First-principles data

* diamond cubic Si (space group Fd-3m, no. 227), Pd in an interstitial position (Pd_i), q = 0: r²SCAN (remark: such values missed their lab check; one k-point can split like atoms by about 0.3 eV; the frozen core may make Si's shifts 10 to 20% too large) initial-state Si 2p BE shift vs. pristine bulk (one atom, 2.4 Å from defect center) 0.13 eV, Si 2p binding-energy shift from the defect-free crystal in the initial-state approximation (average of 3 atoms 2.5 Å from the defect center) 0.13 eV, Si 2p binding-energy shift from the defect-free crystal in the initial-state approximation (average of 3 atoms 2.7 Å from the defect center) 0.11 eV, Si 2p binding-energy shift from the defect-free crystal in the initial-state approximation (average of 3 atoms 2.8 Å from the defect center) 0.10 eV, Si 2p binding-energy shift from the defect-free crystal in the initial-state approximation (average of 5 atoms 4.5 Å from the defect center) 0.00 eV